Calculated properties

crystal & case & functional & remark & result \\
\hline
hydroxyl-terminated α-Al$_2$O$_3$(0001) at a bridging OH coverage of 15.3 nm⁻² & C atom (bonded to 3 H and N; one of 6 alike) of intact adsorbed Al(NMe2)3, coverage 0.73 × 10¹⁴ cm⁻² & PBEsol ΔSCF on r2SCAN+rVV10 geometries & its lab check passed, but had no case like this & core-level C 1s binding energy (from the vacuum level of the adsorbate-free surface, calibrated to one measured line) 289.24 eV \\
OH-terminated α-cristobalite SiO$_2$(101) bearing 4.9 single Si–OH groups per square nanometer & C atom (bonded to H, 2 C and Sc; C-C 1.42 to 1.43 Å, C-Sc 2.44 Å) of intact adsorbed Sc(MeCp)3, coverage 0.61 × 10¹⁴ cm⁻² & HSE06 ΔSCF on r2SCAN+rVV10 geometries & its lab check passed, but had no case like this; partly dissociated, with a bond stretched by over 18% & core-level C 1s binding energy (from the vacuum level of the adsorbate-free surface, calibrated to one measured line) 288.35 eV \\
clean Ru(0001) & C atom (bonded to 3 H and C; one of 8 alike) of intact adsorbed Ti(OiPr)4, coverage 0.63 × 10¹⁴ cm⁻² & PBEsol ΔSCF on r2SCAN+rVV10 geometries & its lab check passed, but had no case like this & core-level C 1s binding energy (from the Fermi level, calibrated to one measured line) 284.84 eV \\
hydroxylated (-111) surface of monoclinic ZrO$_2$ with 4.5 bridging OH groups per nm² & C atom (bonded to 3 H and N; one of 6 alike) of intact adsorbed HfCp(NMe2)3, coverage 0.75 × 10¹⁴ cm⁻² & r2SCAN ΔSCF on r2SCAN+rVV10 geometries & its lab check passed, but had no case like this; partly dissociated, with a bond stretched by over 18%; at best metastable, as a reacted form is lower; a bond of the surface opens & core-level C 1s binding energy (from the vacuum level of the adsorbate-free surface, calibrated to one measured line) 289.63 eV \\
amorphous HfO$_2$ surface at a coverage of 6.7 OH per nm² & C atom (bonded to 2 H and O, and to O of the surface) of intact adsorbed HCHO, coverage 0.84 × 10¹⁴ cm⁻² & PBEsol ΔSCF on r2SCAN+rVV10 geometries & its lab check passed, but had no case like this; one small patch, and a learned potential made the glass; at best metastable, as a reacted form is lower; a bond of the surface opens & core-level C 1s binding energy (from the vacuum level of the adsorbate-free surface, calibrated to one measured line) 292.96 eV \\
bare Si(100) slab with p(2×2) dimer buckling & C atom (in C12H29N3Ta; bonded to N and 3 C) of reacted Ta(NtBu)(NEt2)3 (split into C12H29N3Ta (on Si) and C4H10N (on Si)), coverage 0.42 × 10¹⁴ cm⁻² & PBEsol ΔSCF on r2SCAN+rVV10 geometries & its lab check passed, but had no case like this; other products may be lower & core-level C 1s binding energy (from the vacuum level of the adsorbate-free surface, calibrated to one measured line) 291.29 eV \\
bare β-Si3N4(0001) & C atom (in C2H8NSi; bonded to 3 H and N; one of 2 alike) of reacted SiH3(NMe2) (split into C2H8NSi (on N and Si) and H (on Si)), coverage 0.67 per nm² & r2SCAN ΔSCF on r2SCAN+rVV10 geometries & its lab check passed, but had no case like this; the surface is metastable, as it has a lower form; other products may be lower & core-level C 1s binding energy (from the vacuum level of the adsorbate-free surface, calibrated to one measured line) 291.81 eV \\